HfO2 (Pca21), C on O's site next to Sc on Hf's site, charge 0, spin 1/2, on the O site with 3 Hf at a mean 2.10 Å, about C1 symmetry, nucleus: Sc with 6 O at 2.05 to 2.31 Å and 1 C at 2.21 Å, part of the defect, 2.21 Å from the atom with the most spin
functional: r²SCAN on HSE06 geometries
remark: not checked against measurements; this charge is never the stable one; the electron may be partly the host's own
eQV_zz/h at the ⁴⁵Sc nucleus: 25.1 MHz